{"formula": "Si(110), with one H on each top Si atom", "case": "etch step (*Si)(*SiH)2Si(OH) + H2O(g) + NH3(g) → (*Si)(*SiH)Si(OH)2 + *SiH2 + NH3(g) (H2O breaking the Si-Si chain bond, with NH3 as the proton's relay), 1.25 nm² cell", "xc": "HSE06-D3(BJ)//r2SCAN+rVV10", "remark": "not checked against measurements", "co-adsorption energy of the two reactant molecules (negative if bound) [eV]": -0.92, "ΔE_rxn with reactants and products at infinite separation [eV]": 0.35, "net energy change from separated reactants to separated products at the best site located [eV]": 0.23, "adsorbed product complex energy with respect to the isolated reactants [eV]": -0.18, "desorption energy E_des of the volatile product [eV]": 0.53}
{"formula": "amorphous SiO2 with 4.1 OH per nm²", "case": "etch step (*O)2SiF2 + HF(g) + HF(g) → (*O)SiF3 + *OH + HF(g) (HF breaking the Si-O back bond, with a second HF as the proton's relay; once the site has reacted with 1 HF), at a site where one Si atom starts bonded to F at 1.57, F at 1.58, O at 1.59, O at 1.61 Å, 1.45 nm² cell", "xc": "ωB97M-V//r2SCAN+rVV10 with a CCSD(T) cluster correction", "remark": "not checked against measurements; one patch of a glass that a learned potential made; one site of one small amorphous model; the surface is metastable, as it has a lower form", "co-adsorption energy of both molecules before reaction (negative if bound) [eV]": -1.16, "ΔE (separated reactants → separated products) [eV]": -0.59, "final-state energy before desorption, relative to the separated reactants [eV]": -1.08, "desorption energy of the product molecule [eV]": 0.48}
{"formula": "amorphous Si3N4 with 4.3 NH2 and 4.3 NH per nm²", "case": "etch step (*N)3SiF + HF(g) + NH3(g) → (*N)2SiF2 + *NH + NH3(g) (HF breaking the Si-N back bond, with NH3 as the proton's relay), at the Si that starts bonded to F at 1.60, N at 1.73, N at 1.76 and N at 1.78 Å, whose 1.73 Å bond breaks, 1.16 nm² cell", "xc": "HSE06-D3(BJ)//r2SCAN+rVV10", "remark": "not checked against measurements; one patch of a glass that a learned potential made; one site of one small amorphous model; the surface is metastable, as it has a lower form", "co-adsorption energy of the two reactant molecules (negative if bound) [eV]": -1.48, "net energy change from separated reactants to separated products at the best site located [eV]": -1.93}